Calculations on the Σ3 (112)[1-10] STGB in IrAl (CsCl structure) (tensile loading along the GB normal, 0 K, lateral cell constrained, 40 sites, minimum in-plane width 4.2 Å, GBs 12 Å apart, E_cut = 450 eV, strain referred to the clean bicrystal length) with r²SCAN yield a length of the most elongated Ir–Ir bond at 0% strain of 2.73 Å and a centre-to-nearest-nucleus radius of the biggest void at 0% elongation of 1.9 Å.